First-principles data

Task: estimate the r²SCAN result for an In atom (with a share of the trapped electrons; neighbours O at 2.12, 2.13, 2.14 and 2.18 Å; nearest metal In at 3.08 Å; 1.67 Å from the defect) at an O vacancy (charge 0; the missing O was bonded to 2 In and 1 Ga; nearest metals In at 1.7 Å, In at 1.8 Å, Ga at 2.4 Å, Ga at 3.5 Å and In at 3.7 Å) in a-InGaZnO4 model prepared by cooling at 270 K/ps (remark: not checked against measurements; a learned potential made the glass; includes a lasting rearrangement of the glass; with the core hole its sign may differ).
Answer: initial-state In 1s core-level binding energy shift relative to the In average in the defect-free film 0.30 eV and initial-state contribution to the In 1s binding energy shift, referenced to the same atom with no defect present 0.83 eV

Task: estimate the r²SCAN result for an In atom (bonded to 6 O; 3.31 Å from the defect) at an O vacancy holding two H (charge 0; as two H on metals; the missing O was bonded to 4 In; nearest metals In at 2.1 Å, In at 2.2 Å, In at 2.3 Å, In at 2.3 Å and In at 3.4 Å) in amorphous phase of In-Ga-Zn-O with 10:1:1 cation stoichiometry (remark: not checked against measurements; a learned potential made the glass; with the core hole its sign may differ).
Answer: initial-state In 1s core-level binding energy shift relative to the In average in the defect-free film -0.61 eV and initial-state contribution to the In 1s binding energy shift, referenced to the same atom with no defect present -0.06 eV

Q: What does r²SCAN give for an In atom (bonded to 5 O; 2.56 Å from the defect) at interstitial H (charge +1; as a hydroxyl; nearest metals In at 2.5 Å, In at 2.6 Å, In at 2.7 Å, In at 2.7 Å and In at 3.0 Å) in amorphous phase of In-Ga-Zn-O with 5:1:3 cation stoichiometry (remark: not checked against measurements; a learned potential made the glass; without the cell's charged background, about 0.2 eV higher per unit of positive charge; with the core hole its sign may differ)?
A: The initial-state In 1s core-level binding energy shift relative to the In average in the defect-free film is 0.50 eV and the initial-state contribution to the In 1s binding energy shift, referenced to the same atom with no defect present is 0.02 eV.

Q: What does r²SCAN give for an In atom (bonded to 5 O; 2.87 Å from the defect) at an O vacancy (charge +2; the missing O was bonded to 3 In; nearest metals In at 2.5 Å, In at 2.9 Å, In at 3.2 Å, In at 3.6 Å and In at 3.8 Å) in In2O3 in the amorphous state (remark: not checked against measurements; a learned potential made the glass; includes a lasting rearrangement of the glass; without the cell's charged background, about 0.2 eV higher per unit of positive charge; with the core hole its sign may differ)?
A: The initial-state In 1s core-level binding energy shift relative to the In average in the defect-free film is 0.64 eV and the initial-state contribution to the In 1s binding energy shift, referenced to the same atom with no defect present is 0.25 eV.